{"formula": "KTl(SeH)2", "sg": "#87", "xc": "DFT-r2SCAN", "largest principal effective mass of holes [m_e]": 1.29, "energy separation between the highest and second-highest valence bands at the VBM k-point [eV]": 0.18, "closest approach in energy of the next band to the lowest conduction band in the vicinity of the CBM [eV]": 0.64, "smallest separation ΔE_min to the next band for near-edge hole states [eV]": 0.14, "abs(Ec↑ − Ec↓) [eV]": 0.00, "magnitude of the exchange splitting of the valence band edge [eV]": 0.00}
{"formula": "CuAu2TaSe4 (copper gold tantalum selenide)", "sg": "#111", "xc": "DFT-PBE", "largest principal effective mass of holes [m_e]": 4.34, "density of states effective mass of holes mdh [m_e]": 0.79, "energy separation between the highest and second-highest valence bands at the VBM k-point [eV]": 0.30, "smallest separation ΔE_min to the next band for near-edge hole states [eV]": 0.23}
{"formula": "AgCd2AlTe4", "sg": "I-42m", "xc": "r2SCAN+rVV10", "largest principal effective mass of holes [m_e]": 0.76, "energy separation between the highest and second-highest valence bands at the VBM k-point [eV]": 0.10, "closest approach in energy of the next band to the lowest conduction band in the vicinity of the CBM [eV]": 1.08, "smallest separation ΔE_min to the next band for near-edge hole states [eV]": 0.04, "abs(Ec↑ − Ec↓) [eV]": 0.00, "magnitude of the exchange splitting of the valence band edge [eV]": 0.00}
{"formula": "SrBON", "sg": "#14", "xc": "DFT-r2SCAN", "largest principal effective mass of holes [m_e]": 20.75, "energy separation between the highest and second-highest valence bands at the VBM k-point [eV]": 0.05, "closest approach in energy of the next band to the lowest conduction band in the vicinity of the CBM [eV]": 0.51, "smallest separation ΔE_min to the next band for near-edge hole states [eV]": 0.00, "abs(Ec↑ − Ec↓) [eV]": 0.00, "magnitude of the exchange splitting of the valence band edge [eV]": 0.00}
{"formula": "PbHgI4 (lead mercury iodide)", "sg": "#12", "xc": "DFT-r2SCAN", "largest principal effective mass of holes [m_e]": 1.34, "energy separation between the highest and second-highest valence bands at the VBM k-point [eV]": 0.40, "closest approach in energy of the next band to the lowest conduction band in the vicinity of the CBM [eV]": 1.77, "smallest separation ΔE_min to the next band for near-edge hole states [eV]": 0.21, "abs(Ec↑ − Ec↓) [eV]": 0.00, "magnitude of the exchange splitting of the valence band edge [eV]": 0.00}
{"formula": "calcite-type InBO3", "xc": "DFT-r2SCAN", "largest principal effective mass of holes [m_e]": 4.34, "density of states effective mass of holes mdh [m_e]": 7.07, "energy separation between the highest and second-highest valence bands at the VBM k-point [eV]": 0.58, "smallest separation ΔE_min to the next band for near-edge hole states [eV]": 0.14}
{"formula": "O3-NiO2", "xc": "r2SCAN+rVV10", "largest principal effective mass of holes [m_e]": 8.496, "energy separation between the highest and second-highest valence bands at the VBM k-point [eV]": 0.83, "mean in-plane effective mass of holes mh* [m_e]": 2.74}
{"formula": "RbMnAs (rubidium manganese arsenide)", "sg": "#129", "xc": "r2SCAN+rVV10", "remark": "or more", "largest principal effective mass of holes [m_e]": 50}